Tetraisopropoxohafnium adsorbed on a full inhibitor layer of bis(dimethylamino)dimethylsilane (bound by SiMe2(NMe2)2 + H* → SiC4H12N* + C2H7N; 1.7 per nm²) on amorphous HfO2 with 6.7 OH per nm² (1.19 nm² cell) was studied in transition-state theory on r2SCAN+rVV10 (remark: not checked against measurements; crowded by its periodic images; one patch of a glass that a learned potential made; with estimated vibrations), where its kB T² d ln k_des/dT for molecular desorption at 250 °C equals 0.89 eV, its lg(A/s⁻¹) for desorption of the undissociated molecule, T = 250 °C equals 19.9, its log10[k_des,mol (s⁻¹)] at 150 °C equals 9.2, its log10[k_des,mol (s⁻¹)] at 250 °C equals 11.3 and its log10[k_des,mol (s⁻¹)] at 350 °C equals 12.6.

MoOF4 adsorbed on a full inhibitor layer of butanethiol (bound by BuSH → C4H9S* + ½ H2; 6.1 per nm²), less one molecule per cell, on clean tungsten (110) surface (in-plane cell area 1.48 nm²) was studied in transition-state theory on r2SCAN+rVV10 (remark: not checked against measurements; it binds more strongly between the inhibitors; the adsorbed precursor is ionized, so this holds only at about one per cell; the reference layer relaxed to a lower form; with estimated vibrations), where its kB T² d ln k_des/dT for molecular desorption at 400 °C equals 1.63 eV, its lg(A/s⁻¹) for desorption of the undissociated molecule, T = 400 °C equals 15.9, its log10[k_des,mol (s⁻¹)] at 250 °C equals 0.2, its log10[k_des,mol (s⁻¹)] at 400 °C equals 3.7 and its log10[k_des,mol (s⁻¹)] at 550 °C equals 5.9.

MoCl5 adsorbed on a full inhibitor layer of benzaldehyde (bound by benzaldehyde → benzaldehyde*; 2.2 per nm²) on bare TiN(100) (1.78 nm² cell) was studied in transition-state theory on r2SCAN+rVV10 (remark: not checked against measurements; with estimated vibrations), where its kB T² d ln k_des/dT for molecular desorption at 400 °C equals 4.42 eV, its lg(A/s⁻¹) for desorption of the undissociated molecule, T = 400 °C equals 19.3, its log10[k_des,mol (s⁻¹)] at 250 °C equals -23.3, its log10[k_des,mol (s⁻¹)] at 400 °C equals -13.8 and its log10[k_des,mol (s⁻¹)] at 550 °C equals -7.8.

MoO2Cl2 adsorbed on a full inhibitor layer of phenylphosphonic acid (bound by PhPO3H2 + OH* → PC6H6O3* + H2O; 3.4 per nm²) on amorphous SiO2 surface with an OH density of 4.1 nm⁻² (in-plane cell area 1.45 nm²) was studied in transition-state theory on r2SCAN+rVV10 (remark: not checked against measurements; one patch of a glass that a learned potential made; the slab has a lower form; with estimated vibrations), where its kB T² d ln k_des/dT for molecular desorption at 400 °C equals 1.02 eV, its lg(A/s⁻¹) for desorption of the undissociated molecule, T = 400 °C equals 17.9, its log10[k_des,mol (s⁻¹)] at 250 °C equals 8.0, its log10[k_des,mol (s⁻¹)] at 400 °C equals 10.3 and its log10[k_des,mol (s⁻¹)] at 550 °C equals 11.6.

Tricarbonyl(trimethylenemethane)ruthenium adsorbed on a full inhibitor layer of (3-aminopropyl)triethoxysilane (bound by APTES → SiC9H22NO3* + ½ H2; 1.3 per nm²) on bare Ru(0001) (1.57 nm² cell) was studied in transition-state theory on r2SCAN+rVV10 (remark: not checked against measurements; it binds more strongly between the inhibitors; with estimated vibrations), where its kB T² d ln k_des/dT for molecular desorption at 250 °C equals 0.50 eV, its lg(A/s⁻¹) for desorption of the undissociated molecule, T = 250 °C equals 17.6, its log10[k_des,mol (s⁻¹)] at 150 °C equals 11.6 and its log10[k_des,mol (s⁻¹)] at 250 °C equals 12.7.

Within transition-state theory on optB88-vdW//r2SCAN+rVV10, MoO2Cl2 adsorbed on a full inhibitor layer of trimethoxy(phenyl)silane (bound by SiPh(OMe)3 + H* → SiC8H11O2* + CH4O; 1.8 per nm²), less one molecule per cell, on amorphous Al2O3 surface with an OH density of 7.2 nm⁻² (in-plane cell area 1.11 nm²) (remark: not checked against measurements; one patch of a glass that a learned potential made; the slab has a lower form; with estimated vibrations) is found to have a kB T² d ln k_des/dT for molecular desorption at 400 °C of 1.34 eV, a log10[k_des,mol (s⁻¹)] at 250 °C of 4.8, a log10[k_des,mol (s⁻¹)] at 400 °C of 7.7 and a log10[k_des,mol (s⁻¹)] at 550 °C of 9.6.